DFT results

r2SCAN+U predicts that the (10-14) surface of MgNi4O8 in R-3m (ending in half a plane of Ni over 2 O) has an E_surf of 1.75 J m-2.